Simulation summary

1. Ta3W(PO4)6 in R3, no. 146: r2SCAN+U electron effective mass mn* (density of states) 6.4 mₑ, conduction band effective density of states Nc at 300 K 4e+20 per cm³, spacing of the two lowest conduction bands in the spin channel of the CBM 0.00 eV, energy separation to the opposite-spin conduction band minimum 0.02 eV, effective hole mass for density of states calculations 17 mₑ, valence band effective density of states Nv at 300 K 1.8e+21 per cm³
2. Mg30CdZnO32 in P4/mmm, no. 123: r2SCAN electron effective mass mn* (density of states) 0.38 mₑ, conduction band effective density of states Nc at 300 K 5.8e+18 per cm³, spacing of the two lowest CBs 2.07 eV, effective mass of a hole (m*h) 2.6 mₑ, effective hole mass for density of states calculations 4.1 mₑ, valence band effective density of states Nv at 300 K 2.1e+20 per cm³
3. KAuUTe3 in Cmcm: r2SCAN+rVV10 electron effective mass mn* (density of states) 2.9 mₑ, conduction band effective density of states Nc at 300 K 1.3e+20 per cm³, spacing of the two lowest conduction bands in the spin channel of the CBM 0.15 eV, effective mass of a hole (m*h) 4.3 mₑ, effective hole mass for density of states calculations 8.2 mₑ, valence band effective density of states Nv at 300 K 5.9e+20 per cm³
4. BaCeO2I in Cmcm, no. 63: r2SCAN+U electron effective mass mn* (density of states) 1.5 mₑ, conduction band effective density of states Nc at 300 K 4.7e+19 per cm³, spacing of the two lowest conduction bands in the spin channel of the CBM 0.04 eV, effective hole mass for density of states calculations 35 mₑ, valence band effective density of states Nv at 300 K 5.1e+21 per cm³, splitting between the top valence band and the next same-spin band 2.75 eV